DFT results

Formula; System; Theory; Remark; ¹¹⁵In C_Q [MHz]
amorphous InGaZnO4; "In atom (bonded to 5 O; 3.20 Å from the defect) at an O vacancy holding two H (charge +2; as one H on metal and a hydroxyl; the missing O was bonded to 1 In, 1 Ga and 1 Zn; nearest metals Zn at 1.9 Å, Ga at 2.0 Å, In at 2.5 Å, Ga at 2.7 Å and Ga at 3.1 Å)"; HSE06 on r2SCAN geometries; "such values missed their lab check, which had only other elements; a learned potential made the glass; the sign means little, as η is near 1"; -197